Relaxed structures from a DFT study of Ru on Mg's site in MgZnO2 (Pmc21)

They can include metastable forms and reference structures, such as a clean host or a free molecule. Learned potentials proposed many of the starting structures, and made any amorphous part.

A periodic cell (Mg39O80RuZn40, charge +2), relaxed in r2SCAN with forces of up to 0.12 eV/Å left:
160
Lattice="13.0582 0 0 6.5291 5.614 -10.3053 6.5291 11.228 5.1527" pbc="T T T"
Mg 6.529 4.572 -7.671
Mg 9.815 4.635 -7.726
Mg 13.058 4.646 -7.73
Mg 16.303 4.634 -7.724
Zn 11.448 7.499 -7.731
Zn 14.67 7.497 -7.729
Mg 9.81 10.299 -7.736
Mg 13.057 10.282 -7.735
Mg 16.302 10.298 -7.736
Mg 19.583 10.299 -7.72
Zn 8.247 7.528 -7.628
Zn 17.872 7.523 -7.629
O 6.531 6.527 -7.367
O 17.946 9.388 -7.162
O 21.224 9.392 -7.163
O 9.813 6.514 -7.138
O 13.058 6.522 -7.139
O 16.304 6.513 -7.135
O 11.423 9.371 -7.148
O 14.689 9.37 -7.148
O 13.056 12.154 -7.129
O 16.31 12.161 -7.128
O 19.583 12.164 -7.136
O 22.857 12.161 -7.128
Mg 6.53 6.561 -5.251
Zn 4.876 3.716 -5.165
Zn 8.184 3.716 -5.166
Zn 11.44 3.717 -5.162
Zn 14.675 3.717 -5.161
Mg 9.82 6.547 -5.152
Mg 13.058 6.562 -5.165
Zn 11.428 9.355 -5.152
Zn 14.682 9.354 -5.151
Mg 13.057 12.168 -5.16
Mg 16.323 12.166 -5.156
Mg 19.586 12.194 -5.166
Mg 22.849 12.167 -5.157
Zn 14.805 14.893 -5.209
Zn 24.368 14.896 -5.206
Zn 17.972 14.97 -5.16
Zn 21.204 14.973 -5.16
Mg 16.296 6.547 -5.149
Zn 8.166 9.368 -5.148
Zn 17.943 9.368 -5.147
O 8.156 7.456 -4.652
O 17.961 7.456 -4.651
O 6.53 4.695 -4.646
O 9.806 4.672 -4.57
O 13.057 4.686 -4.566
O 16.311 4.671 -4.569
O 11.433 7.471 -4.573
O 14.683 7.471 -4.572
O 9.793 10.302 -4.55
O 19.585 10.312 -4.582
O 11.43 13.082 -4.562
O 14.685 13.081 -4.561
O 17.947 13.092 -4.579
O 21.225 13.093 -4.58
O 13.058 15.904 -4.56
O 19.587 15.939 -4.552
O 13.056 10.305 -4.55
O 16.318 10.301 -4.548
O 16.314 15.934 -4.546
O 22.86 15.935 -4.544
Zn 4.911 1.864 -2.593
Zn 8.153 1.862 -2.596
Zn 14.703 1.872 -2.55
Mg 6.529 4.657 -2.648
Mg 9.787 4.653 -2.603
Mg 13.057 4.665 -2.606
Mg 16.328 4.653 -2.6
Zn 8.154 7.469 -2.633
Zn 11.428 7.479 -2.584
Zn 14.682 7.479 -2.583
Zn 17.961 7.47 -2.63
Mg 9.791 10.257 -2.573
Mg 13.058 10.257 -2.579
Mg 16.326 10.256 -2.571
Mg 19.587 10.257 -2.608
Zn 11.415 13.057 -2.568
Zn 14.702 13.059 -2.565
Zn 17.961 13.076 -2.593
Zn 21.215 13.076 -2.594
Zn 11.416 1.87 -2.548
O 4.905 3.749 -2.02
O 8.153 3.748 -2.022
O 11.43 3.749 -1.994
O 14.684 3.749 -1.993
O 6.529 6.519 -2.025
O 9.785 6.523 -2.006
O 13.056 6.517 -1.968
O 16.328 6.524 -2.006
O 8.152 9.342 -2.016
O 17.965 9.342 -2.013
O 11.425 9.355 -1.993
O 14.691 9.355 -1.992
O 9.78 12.131 -1.971
O 13.058 12.134 -1.98
O 16.337 12.131 -1.971
O 19.588 12.122 -1.99
O 11.407 14.956 -2.009
O 14.71 14.958 -2.009
O 17.965 14.953 -1.992
O 21.209 14.953 -1.991
Mg 3.328 0.928 -0.038
Mg 9.733 0.928 -0.037
Mg 6.531 0.971 0
Zn 4.918 3.761 -0.03
Zn 8.142 3.76 -0.034
Zn 11.414 3.858 -0.045
Zn 14.698 3.858 -0.042
Mg 6.53 6.572 -0.047
Mg 9.777 6.587 -0.03
Mg 13.057 6.59 0.002
Mg 16.338 6.586 -0.03
Zn 8.15 9.368 -0.023
Zn 11.431 9.355 -0.005
Zn 14.696 9.355 -0.005
Zn 17.975 9.363 -0.018
Mg 9.78 12.176 0.001
Mg 13.061 12.165 -0.008
Mg 16.341 12.174 0.001
Mg 19.589 12.171 -0.03
Ru 13.058 0.926 0.311
O 1.626 1.861 0.577
O 4.892 1.881 0.581
O 8.17 1.882 0.582
O 11.436 1.861 0.576
O 3.27 4.696 0.59
O 6.53 4.709 0.594
O 9.787 4.697 0.59
O 13.056 4.686 0.606
O 8.149 7.484 0.565
O 11.413 7.467 0.58
O 14.703 7.465 0.58
O 17.968 7.479 0.565
O 9.788 10.303 0.581
O 13.063 10.298 0.601
O 16.337 10.301 0.582
O 19.59 10.331 0.646
O 11.424 13.071 0.577
O 14.698 13.071 0.575
O 17.982 13.066 0.637
O 21.196 13.066 0.635
Zn 4.902 7.474 2.545
Zn 8.149 7.477 2.545
Mg 9.801 10.265 2.541
Mg 16.317 10.263 2.542
Zn 11.414 7.491 2.569
Zn 14.692 7.491 2.57
Mg 6.529 10.271 2.613
Mg 13.059 10.267 2.57
O 8.167 9.373 3.156
O 11.421 9.374 3.164
O 14.696 9.374 3.164
O 17.951 9.37 3.157
O 9.79 12.135 3.168
O 13.061 12.141 3.182
O 16.329 12.133 3.169
O 19.588 12.145 3.439

A periodic cell (Mg39O80RuZn40, charge +1, atomic moments summing to 4.7 μB), relaxed in r2SCAN:
160
Lattice="13.0582 0 0 6.5291 5.614 -10.3053 6.5291 11.228 5.1527" pbc="T T T"
Mg 6.529 4.629 -7.666
Mg 9.798 4.65 -7.721
Mg 16.319 4.649 -7.723
Mg 13.058 4.657 -7.734
Zn 11.433 7.492 -7.725
Zn 14.678 7.489 -7.721
Mg 9.8 10.281 -7.721
Mg 13.056 10.275 -7.729
Mg 16.311 10.282 -7.72
Mg 19.585 10.287 -7.715
Zn 8.18 7.494 -7.647
Zn 17.934 7.495 -7.642
O 6.528 6.526 -7.141
O 9.8 6.524 -7.124
O 13.055 6.527 -7.126
O 16.313 6.523 -7.123
O 11.425 9.368 -7.139
O 14.686 9.368 -7.139
O 17.952 9.377 -7.141
O 21.218 9.376 -7.142
O 13.053 12.148 -7.121
O 16.314 12.152 -7.12
O 19.582 12.155 -7.125
O 22.851 12.151 -7.12
Zn 11.432 3.751 -5.168
Zn 14.689 3.751 -5.169
Mg 13.057 6.567 -5.153
Mg 19.587 12.187 -5.152
Zn 14.746 14.918 -5.164
Zn 24.427 14.919 -5.168
Zn 4.885 3.734 -5.139
Zn 8.174 3.734 -5.139
Mg 6.528 6.559 -5.146
Mg 9.804 6.562 -5.145
Mg 16.31 6.562 -5.144
Zn 8.158 9.359 -5.141
Zn 11.425 9.353 -5.146
Zn 14.683 9.353 -5.146
Zn 17.949 9.359 -5.14
Mg 13.058 12.168 -5.15
Mg 16.328 12.17 -5.148
Mg 22.846 12.17 -5.148
Zn 17.96 14.968 -5.148
Zn 21.211 14.968 -5.149
O 6.529 4.684 -4.563
O 8.162 7.466 -4.584
O 11.428 7.47 -4.562
O 14.685 7.47 -4.562
O 17.952 7.466 -4.584
O 9.791 10.301 -4.553
O 16.318 10.302 -4.552
O 19.584 10.31 -4.559
O 11.425 13.071 -4.558
O 14.691 13.07 -4.557
O 17.952 13.09 -4.566
O 21.222 13.09 -4.566
O 19.586 15.928 -4.551
O 9.802 4.69 -4.546
O 13.06 4.691 -4.549
O 16.316 4.69 -4.546
O 13.055 10.303 -4.543
O 13.057 15.832 -4.515
O 16.315 15.928 -4.544
O 22.858 15.927 -4.545
Zn 4.906 1.867 -2.575
Zn 8.156 1.868 -2.574
Zn 11.369 1.899 -2.624
Zn 14.747 1.898 -2.627
Mg 6.528 4.65 -2.584
Mg 9.79 4.663 -2.577
Mg 13.057 4.662 -2.583
Mg 16.325 4.663 -2.577
Zn 8.158 7.478 -2.588
Zn 11.424 7.486 -2.575
Zn 14.682 7.485 -2.574
Zn 17.952 7.477 -2.588
Mg 9.798 10.263 -2.582
Mg 13.058 10.266 -2.571
Mg 16.319 10.262 -2.581
Mg 19.588 10.267 -2.586
Zn 11.432 13.081 -2.564
Zn 14.696 13.082 -2.563
Zn 17.961 13.089 -2.577
Zn 21.225 13.089 -2.577
O 4.893 3.748 -1.99
O 8.164 3.748 -1.99
O 11.427 3.746 -1.979
O 14.686 3.745 -1.981
O 6.526 6.524 -1.988
O 9.791 6.53 -1.975
O 13.054 6.524 -1.966
O 16.319 6.531 -1.976
O 8.162 9.359 -2.007
O 11.426 9.363 -1.983
O 14.69 9.363 -1.983
O 17.955 9.358 -2.007
O 9.796 12.135 -1.981
O 13.063 12.139 -1.965
O 16.33 12.135 -1.981
O 19.592 12.139 -1.986
O 11.417 14.969 -1.981
O 14.701 14.969 -1.98
O 17.959 14.975 -1.997
O 21.217 14.976 -1.998
Mg 3.308 0.945 -0.004
Mg 9.75 0.944 -0.002
Mg 6.53 0.956 0.001
Ru 13.058 0.951 -0.003
Zn 4.908 3.753 -0.001
Zn 8.153 3.753 0
Zn 11.408 3.825 -0.003
Zn 14.708 3.826 -0.006
Mg 6.529 6.577 -0.012
Mg 9.786 6.589 -0.003
Mg 13.057 6.588 0.004
Mg 16.329 6.589 -0.003
Zn 8.171 9.36 -0.024
Zn 11.432 9.359 0.005
Zn 14.694 9.358 0.005
Zn 17.954 9.361 -0.024
Mg 9.801 12.174 -0.016
Mg 13.062 12.177 0.007
Mg 16.322 12.175 -0.015
Mg 19.59 12.182 -0.022
O 1.702 1.917 0.625
O 4.907 1.87 0.589
O 8.153 1.87 0.592
O 11.357 1.917 0.628
O 3.28 4.714 0.607
O 6.53 4.708 0.602
O 9.78 4.715 0.609
O 13.059 4.701 0.611
O 8.155 7.487 0.586
O 11.422 7.477 0.594
O 14.693 7.476 0.594
O 17.96 7.486 0.585
O 9.792 10.309 0.6
O 13.062 10.307 0.61
O 16.331 10.31 0.601
O 19.591 10.31 0.574
O 11.424 13.08 0.592
O 14.698 13.08 0.593
O 17.957 13.088 0.569
O 21.224 13.088 0.567
Mg 6.529 10.222 2.523
Zn 4.892 7.473 2.57
Zn 8.153 7.474 2.571
Zn 11.417 7.489 2.583
Zn 14.689 7.489 2.584
Mg 9.792 10.269 2.567
Mg 13.058 10.268 2.581
Mg 16.322 10.269 2.567
O 19.587 12.142 3.085
O 8.155 9.37 3.168
O 11.419 9.373 3.17
O 14.696 9.373 3.169
O 17.959 9.369 3.165
O 9.786 12.143 3.185
O 13.059 12.143 3.183
O 16.332 12.143 3.187

A periodic cell (Mg39O80RuZn40, charge +3, atomic moments summing to 0.9 μB), relaxed in r2SCAN with forces of up to 0.13 eV/Å left:
160
Lattice="13.0582 0 0 6.5291 5.614 -10.3053 6.5291 11.228 5.1527" pbc="T T T"
Mg 6.531 4.544 -7.655
Mg 9.82 4.639 -7.72
Mg 16.298 4.634 -7.712
Mg 13.059 4.652 -7.719
O 6.506 6.533 -7.66
Zn 11.442 7.505 -7.728
Zn 14.648 7.509 -7.725
Mg 9.812 10.308 -7.727
Mg 13.054 10.292 -7.733
Mg 16.293 10.315 -7.73
Mg 19.588 10.316 -7.71
Zn 8.259 7.548 -7.623
Zn 17.833 7.55 -7.559
O 17.945 9.404 -7.161
O 21.221 9.396 -7.157
O 9.798 6.519 -7.137
O 13.048 6.529 -7.134
O 16.293 6.516 -7.135
O 11.423 9.376 -7.146
O 14.687 9.378 -7.145
O 13.058 12.165 -7.127
O 16.307 12.174 -7.121
O 19.587 12.176 -7.125
O 22.864 12.17 -7.119
Zn 4.868 3.711 -5.162
Zn 8.197 3.71 -5.164
Zn 11.445 3.725 -5.157
Mg 13.053 6.572 -5.161
Mg 13.06 12.169 -5.159
Mg 19.591 12.208 -5.156
Zn 14.899 14.856 -5.235
Zn 24.301 14.858 -5.229
Zn 17.998 14.979 -5.157
Zn 21.2 14.976 -5.15
Zn 14.671 3.717 -5.15
Mg 16.281 6.548 -5.141
Mg 6.53 6.568 -5.097
Mg 9.824 6.554 -5.15
Zn 8.175 9.391 -5.138
Zn 11.431 9.357 -5.149
Zn 14.676 9.358 -5.147
Zn 17.942 9.395 -5.134
Mg 9.794 12.165 -5.147
Mg 16.329 12.166 -5.149
O 6.532 4.689 -4.651
O 8.164 7.471 -4.65
O 17.947 7.47 -4.663
O 9.806 4.678 -4.57
O 13.059 4.696 -4.564
O 16.312 4.673 -4.568
O 11.43 7.477 -4.568
O 14.677 7.476 -4.567
O 19.587 10.321 -4.581
O 14.686 13.084 -4.555
O 17.948 13.103 -4.574
O 21.235 13.102 -4.571
O 13.107 15.949 -4.59
O 9.798 10.305 -4.539
O 13.055 10.31 -4.546
O 16.314 10.304 -4.544
O 11.435 13.086 -4.55
O 16.33 15.942 -4.538
O 19.599 15.953 -4.54
O 22.873 15.95 -4.531
Zn 4.909 1.862 -2.59
Zn 8.146 1.863 -2.595
Mg 6.527 4.641 -2.637
Mg 9.786 4.659 -2.605
Mg 13.06 4.675 -2.609
Mg 16.327 4.654 -2.6
Zn 8.17 7.485 -2.611
Zn 11.431 7.488 -2.579
Zn 14.675 7.486 -2.578
Zn 17.944 7.482 -2.616
Mg 9.795 10.265 -2.561
Mg 13.058 10.26 -2.575
Mg 16.322 10.263 -2.565
Mg 19.587 10.269 -2.606
Zn 11.414 13.051 -2.551
Zn 14.707 13.054 -2.558
Zn 17.966 13.086 -2.588
Zn 21.216 13.082 -2.584
Zn 11.402 1.88 -2.548
Zn 14.702 1.878 -2.531
O 6.527 6.52 -2.059
O 4.898 3.747 -2.014
O 8.159 3.748 -2.021
O 11.435 3.75 -1.991
O 14.679 3.753 -1.987
O 9.789 6.525 -2.001
O 13.054 6.519 -1.958
O 16.323 6.526 -2.005
O 17.966 9.35 -2.014
O 8.15 9.353 -2.012
O 11.426 9.359 -1.987
O 14.691 9.359 -1.988
O 9.777 12.139 -1.959
O 13.062 12.139 -1.976
O 16.344 12.139 -1.967
O 19.589 12.13 -1.981
O 11.406 14.96 -2.009
O 14.715 14.961 -2.009
O 17.967 14.96 -1.982
O 21.208 14.958 -1.978
O 13.053 0.916 -1.615
Zn 11.417 3.938 -0.06
Mg 6.527 6.573 -0.067
Mg 3.32 0.926 -0.045
Mg 9.698 0.926 -0.039
Mg 6.518 0.981 0.007
Zn 4.911 3.762 -0.023
Zn 8.137 3.769 -0.033
Zn 14.696 3.897 -0.049
Mg 9.773 6.602 -0.026
Mg 13.061 6.615 0.011
Mg 16.338 6.593 -0.028
Zn 8.144 9.377 -0.018
Zn 11.433 9.359 -0.001
Zn 14.695 9.359 -0.002
Zn 17.975 9.37 -0.018
Mg 9.775 12.179 0.012
Mg 13.061 12.162 -0.004
Mg 16.346 12.177 0.003
Mg 19.589 12.175 -0.024
Ru 13.007 0.914 0.381
O 11.464 1.881 0.54
O 1.571 1.843 0.555
O 4.873 1.884 0.586
O 8.161 1.893 0.589
O 3.264 4.699 0.598
O 6.525 4.715 0.591
O 9.783 4.705 0.595
O 13.059 4.702 0.616
O 8.138 7.489 0.555
O 11.409 7.47 0.589
O 14.71 7.473 0.591
O 17.971 7.484 0.557
O 9.786 10.303 0.578
O 13.064 10.3 0.609
O 16.338 10.306 0.583
O 11.424 13.072 0.581
O 14.701 13.071 0.579
O 17.985 13.072 0.65
O 19.586 10.339 0.659
O 21.189 13.068 0.658
Zn 4.907 7.47 2.533
Zn 8.147 7.477 2.531
Mg 9.807 10.269 2.533
Mg 16.317 10.268 2.537
Zn 11.416 7.499 2.577
Zn 14.699 7.501 2.58
Mg 6.529 10.271 2.622
Mg 13.062 10.27 2.576
O 8.169 9.379 3.155
O 11.422 9.382 3.172
O 14.703 9.384 3.178
O 17.953 9.375 3.163
O 9.783 12.136 3.167
O 13.06 12.145 3.189
O 16.334 12.138 3.178

A periodic cell (Mg39O80RuZn40, atomic moments summing to 3.7 μB), relaxed in r2SCAN:
160
Lattice="13.0582 0 0 6.5291 5.614 -10.3053 6.5291 11.228 5.1527" pbc="T T T"
Mg 9.789 4.658 -7.718
Mg 13.059 4.664 -7.734
Mg 16.327 4.66 -7.719
Zn 8.14 7.483 -7.722
Zn 11.418 7.481 -7.733
Zn 14.696 7.483 -7.735
Zn 17.979 7.485 -7.722
Mg 9.787 10.263 -7.729
Mg 13.057 10.263 -7.732
Mg 16.327 10.263 -7.728
Mg 19.586 10.276 -7.728
Mg 6.53 4.632 -7.595
O 6.53 6.521 -7.085
O 9.789 6.53 -7.122
O 13.058 6.535 -7.131
O 16.327 6.532 -7.124
O 11.423 9.364 -7.142
O 14.691 9.365 -7.142
O 17.961 9.371 -7.128
O 21.212 9.371 -7.129
O 13.055 12.138 -7.126
O 16.323 12.14 -7.123
O 19.584 12.148 -7.116
O 22.845 12.141 -7.124
Zn 11.425 3.764 -5.169
Zn 14.697 3.764 -5.169
Mg 9.788 6.575 -5.153
Mg 13.057 6.573 -5.159
Mg 16.325 6.576 -5.154
Zn 11.422 9.353 -5.151
Zn 14.685 9.354 -5.151
Mg 13.058 12.168 -5.152
Zn 4.88 3.733 -5.112
Zn 8.18 3.731 -5.11
Mg 6.528 6.571 -5.12
Zn 8.149 9.358 -5.143
Zn 17.958 9.356 -5.143
Mg 16.335 12.162 -5.149
Mg 19.587 12.182 -5.144
Mg 22.839 12.164 -5.15
Zn 14.731 14.921 -5.149
Zn 24.444 14.924 -5.149
Zn 17.956 14.965 -5.14
Zn 21.215 14.965 -5.141
O 13.06 4.7 -4.554
O 8.161 7.476 -4.554
O 11.424 7.472 -4.565
O 14.689 7.473 -4.565
O 17.953 7.476 -4.554
O 9.79 10.297 -4.551
O 16.319 10.296 -4.551
O 11.416 13.053 -4.56
O 14.7 13.051 -4.559
O 17.955 13.084 -4.555
O 21.219 13.084 -4.555
O 19.586 15.921 -4.551
O 6.53 4.686 -4.547
O 9.8 4.707 -4.533
O 16.319 4.709 -4.533
O 13.055 10.301 -4.545
O 19.583 10.315 -4.531
O 16.32 15.915 -4.54
O 22.853 15.913 -4.541
O 13.059 15.702 -4.386
Zn 4.903 1.863 -2.56
Zn 8.156 1.863 -2.557
Zn 11.352 1.923 -2.632
Zn 14.764 1.925 -2.633
Mg 6.529 4.654 -2.569
Mg 9.791 4.678 -2.563
Mg 13.057 4.665 -2.581
Mg 16.324 4.679 -2.563
Zn 8.157 7.488 -2.571
Zn 11.421 7.488 -2.577
Zn 14.684 7.488 -2.577
Zn 17.948 7.488 -2.571
Mg 9.796 10.266 -2.584
Mg 13.057 10.27 -2.573
Mg 16.319 10.265 -2.584
Mg 19.586 10.283 -2.556
Zn 11.432 13.092 -2.568
Zn 14.696 13.09 -2.568
Zn 17.965 13.096 -2.559
Zn 21.223 13.096 -2.56
O 4.893 3.752 -1.99
O 8.165 3.751 -1.989
O 11.423 3.768 -1.988
O 14.693 3.769 -1.988
O 6.524 6.53 -1.975
O 9.79 6.544 -1.962
O 13.053 6.536 -1.975
O 16.317 6.545 -1.961
O 8.165 9.369 -1.996
O 11.426 9.368 -1.983
O 14.689 9.368 -1.983
O 17.95 9.368 -1.995
O 9.8 12.133 -1.982
O 13.063 12.141 -1.964
O 16.327 12.133 -1.982
O 19.593 12.153 -1.953
O 17.957 14.988 -1.999
O 21.219 14.988 -1.999
O 11.403 14.96 -1.944
O 14.714 14.959 -1.943
Ru 13.06 0.67 -0.217
Mg 3.25 0.949 0.005
Mg 9.809 0.947 0.006
Mg 6.529 0.952 0.007
Zn 4.895 3.743 0.004
Zn 8.171 3.742 0.006
Zn 11.44 3.753 0.008
Zn 14.682 3.755 0.007
Mg 6.53 6.565 0
Mg 9.796 6.575 0.009
Mg 13.058 6.582 -0.003
Mg 16.32 6.574 0.009
Zn 8.176 9.354 -0.016
Zn 11.431 9.359 0.007
Zn 14.694 9.359 0.007
Zn 17.946 9.351 -0.014
Mg 9.809 12.173 -0.017
Mg 13.061 12.179 0.009
Mg 16.313 12.173 -0.016
Mg 19.59 12.196 0.03
O 17.93 13.106 0.543
O 21.25 13.106 0.542
O 1.671 1.905 0.617
O 4.894 1.855 0.581
O 8.165 1.854 0.58
O 11.389 1.903 0.618
O 3.271 4.705 0.604
O 6.532 4.692 0.6
O 9.793 4.705 0.604
O 13.06 4.72 0.606
O 8.159 7.477 0.591
O 11.426 7.481 0.595
O 14.69 7.48 0.595
O 17.957 7.475 0.591
O 9.794 10.308 0.608
O 13.061 10.307 0.613
O 16.329 10.308 0.609
O 19.59 10.295 0.557
O 11.429 13.076 0.604
O 14.693 13.074 0.607
Mg 6.529 10.236 2.509
Zn 4.89 7.467 2.578
Zn 8.162 7.466 2.579
Zn 11.424 7.483 2.583
Zn 14.684 7.482 2.583
Mg 9.788 10.27 2.58
Mg 13.057 10.265 2.586
Mg 16.327 10.27 2.58
O 19.587 12.195 2.884
O 8.15 9.361 3.168
O 11.419 9.366 3.173
O 14.695 9.366 3.172
O 17.965 9.361 3.168
O 9.791 12.143 3.181
O 13.057 12.137 3.189
O 16.325 12.142 3.182

A periodic cell (Mg15O32RuZn16, atomic moments summing to 3.8 μB), relaxed in r2SCAN with forces of up to 0.35 eV/Å left:
64
Lattice="-6.5291 5.614 5.1527 -6.5291 5.614 -5.1527 -6.5291 -5.614 5.1527" pbc="T T T"
Mg -6.519 4.653 -2.617
O -8.145 3.736 -2.013
O -4.893 3.738 -2.011
O -9.796 6.499 -1.979
Mg -9.684 0.888 -0.064
Mg -3.352 0.889 -0.061
Mg -6.517 0.921 -0.041
Zn -8.136 3.72 -0.021
Zn -4.902 3.728 -0.018
Zn -11.395 3.773 -0.047
Mg -9.789 6.552 -0.013
Zn -11.4 9.337 -0.034
Ru -13.05 1.245 0.171
O -8.112 1.837 0.56
O -4.923 1.842 0.559
O -11.158 1.913 0.624
O -13.048 4.672 0.574
O -9.765 4.685 0.571
O -6.522 4.664 0.609
O -11.419 7.452 0.562
O -13.042 10.222 0.57
Mg -6.516 -0.98 2.544
Zn -8.139 1.842 2.544
Zn -4.883 1.842 2.544
Mg -13.047 4.637 2.548
Mg -9.782 4.627 2.535
Zn -14.672 7.473 2.541
Zn -11.43 7.475 2.544
Mg -9.79 -0.978 2.55
Mg -3.249 -0.978 2.551
Zn -14.7 1.849 2.628
Zn -11.389 1.843 2.629
Mg -6.519 4.626 2.591
O -8.155 -1.878 3.13
O -4.881 -1.883 3.131
O -14.678 3.741 3.142
O -11.417 3.736 3.141
O -8.163 3.718 3.135
O -4.875 3.719 3.135
O -16.3 6.501 3.132
O -13.051 6.506 3.145
O -9.803 6.502 3.134
O -13.047 0.905 3.197
O -9.76 0.885 3.17
O -6.512 0.887 3.154
Zn -8.172 -1.843 5.105
Mg -9.779 0.942 5.137
Mg -6.518 0.941 5.122
Zn -14.664 3.712 5.132
Zn -11.419 3.711 5.132
Zn -8.155 3.728 5.118
Mg -13.049 0.919 5.176
O -9.8 -0.925 5.722
O -14.687 1.84 5.712
O -11.411 1.84 5.71
O -8.148 1.84 5.711
O -16.294 4.66 5.731
O -13.042 4.671 5.727
O -9.793 4.661 5.733
O -8.405 -3.701 5.777
Mg -9.786 -0.988 7.685
Zn -11.409 1.847 7.704
Zn -14.697 1.85 7.707
O -13.053 0.904 8.21

A periodic cell (Mg39O80RuZn40, charge +3, atomic moments summing to 0.9 μB), relaxed in r2SCAN with forces of up to 0.18 eV/Å left:
160
Lattice="13.0582 0 0 6.5291 5.614 -10.3053 6.5291 11.228 5.1527" pbc="T T T"
Mg 9.822 4.635 -7.723
Mg 13.06 4.648 -7.724
Mg 16.297 4.63 -7.713
Zn 11.444 7.505 -7.728
Zn 14.645 7.508 -7.726
Mg 9.817 10.308 -7.73
Mg 13.054 10.292 -7.732
Mg 16.29 10.314 -7.732
Mg 19.588 10.314 -7.71
Mg 6.532 4.552 -7.65
Zn 8.261 7.544 -7.607
O 6.507 6.539 -7.521
Zn 17.835 7.546 -7.521
O 17.943 9.406 -7.167
O 21.225 9.398 -7.166
O 9.805 6.515 -7.137
O 13.048 6.525 -7.134
O 16.286 6.513 -7.134
O 11.424 9.375 -7.146
O 14.686 9.376 -7.145
O 13.059 12.165 -7.127
O 16.308 12.172 -7.124
O 19.588 12.174 -7.134
O 22.865 12.168 -7.122
Zn 4.871 3.713 -5.162
Zn 8.194 3.713 -5.165
Zn 11.446 3.727 -5.164
Zn 14.672 3.714 -5.155
Mg 6.531 6.564 -5.216
Mg 13.053 6.568 -5.16
Mg 9.794 12.164 -5.15
Mg 13.06 12.169 -5.159
Mg 16.327 12.168 -5.153
Mg 19.592 12.203 -5.164
Zn 14.876 14.872 -5.228
Zn 24.32 14.866 -5.222
Zn 17.998 14.976 -5.166
Zn 21.202 14.974 -5.16
Mg 9.823 6.55 -5.149
Mg 16.281 6.542 -5.137
Zn 8.174 9.379 -5.144
Zn 11.43 9.356 -5.149
Zn 14.677 9.356 -5.148
Zn 17.942 9.388 -5.136
O 6.532 4.698 -4.664
O 8.154 7.46 -4.667
O 17.957 7.461 -4.682
O 9.809 4.675 -4.569
O 13.06 4.692 -4.56
O 16.31 4.668 -4.565
O 11.429 7.474 -4.569
O 14.678 7.474 -4.568
O 19.588 10.316 -4.591
O 11.435 13.084 -4.551
O 14.686 13.088 -4.558
O 17.951 13.099 -4.583
O 21.233 13.1 -4.578
O 13.111 15.961 -4.568
O 9.795 10.302 -4.544
O 13.055 10.309 -4.548
O 16.316 10.304 -4.549
O 16.334 15.936 -4.541
O 19.6 15.949 -4.546
O 22.872 15.944 -4.532
Mg 6.527 4.655 -2.654
Zn 4.911 1.865 -2.593
Zn 8.141 1.867 -2.598
Zn 11.377 1.894 -2.57
Mg 9.784 4.663 -2.604
Mg 13.061 4.673 -2.606
Mg 16.329 4.654 -2.597
Zn 8.157 7.476 -2.636
Zn 11.429 7.485 -2.58
Zn 14.677 7.484 -2.579
Zn 17.956 7.474 -2.639
Mg 9.793 10.259 -2.566
Mg 13.059 10.258 -2.577
Mg 16.324 10.259 -2.57
Mg 19.588 10.264 -2.615
Zn 11.413 13.051 -2.553
Zn 14.706 13.055 -2.563
Zn 17.965 13.082 -2.601
Zn 21.214 13.078 -2.594
Zn 14.714 1.882 -2.537
O 4.905 3.75 -2.022
O 11.433 3.749 -1.984
O 14.681 3.75 -1.976
O 8.155 3.752 -2.027
O 6.527 6.521 -2.047
O 9.783 6.528 -2.007
O 13.054 6.518 -1.959
O 16.33 6.527 -2.013
O 8.148 9.345 -2.021
O 17.968 9.343 -2.024
O 11.426 9.357 -1.991
O 14.692 9.357 -1.992
O 9.775 12.135 -1.964
O 13.062 12.137 -1.979
O 16.344 12.135 -1.975
O 19.588 12.124 -1.99
O 11.406 14.958 -2.01
O 14.716 14.959 -2.01
O 17.969 14.954 -1.987
O 21.207 14.952 -1.981
O 13.052 0.917 -1.6
Zn 11.41 3.949 -0.054
Mg 6.527 6.575 -0.063
Mg 3.329 0.919 -0.044
Mg 9.683 0.917 -0.037
Mg 6.516 0.979 0.004
Zn 4.922 3.766 -0.031
Zn 8.133 3.773 -0.039
Zn 14.705 3.902 -0.039
Mg 9.769 6.609 -0.031
Mg 13.063 6.614 0.01
Mg 16.343 6.596 -0.035
Zn 8.144 9.374 -0.028
Zn 11.433 9.359 -0.006
Zn 14.696 9.359 -0.007
Zn 17.976 9.366 -0.028
Mg 9.776 12.177 0.007
Mg 13.062 12.163 -0.008
Mg 16.344 12.175 -0.007
Mg 19.59 12.172 -0.034
Ru 13.002 0.942 0.372
O 11.449 1.869 0.55
O 1.579 1.826 0.569
O 4.876 1.888 0.584
O 8.154 1.897 0.586
O 3.275 4.703 0.594
O 6.527 4.717 0.594
O 9.776 4.712 0.592
O 13.06 4.697 0.615
O 8.138 7.492 0.559
O 11.409 7.47 0.582
O 14.712 7.472 0.585
O 17.972 7.486 0.559
O 9.785 10.302 0.574
O 13.065 10.3 0.603
O 16.341 10.305 0.579
O 11.424 13.072 0.579
O 14.702 13.072 0.577
O 17.986 13.07 0.64
O 19.586 10.338 0.654
O 21.189 13.065 0.657
Zn 4.907 7.471 2.535
Zn 8.148 7.479 2.535
Mg 9.805 10.266 2.53
Mg 16.32 10.267 2.534
Zn 11.416 7.496 2.571
Zn 14.702 7.498 2.574
Mg 6.528 10.266 2.616
Mg 13.063 10.27 2.569
O 8.168 9.381 3.155
O 11.423 9.38 3.163
O 14.704 9.383 3.169
O 17.954 9.376 3.165
O 9.783 12.135 3.169
O 13.059 12.144 3.186
O 16.333 12.139 3.18
